Computed values

When P$_{2}$Se [No. 164] is calculated with OFR2, the density of states within about 0.2 eV of the Fermi level is 0.079 states/eV per atom.

When GaNbTaC [No. 6] is calculated with LDA+SOC, the density of states within about 0.2 eV of the Fermi level is 0.358 states/eV per atom.